Calculated properties

Q: What does DFT (r2SCAN) give for AgP3H6 in I2_12_12_1?
A: The computed band gap Eg is 2.10 eV.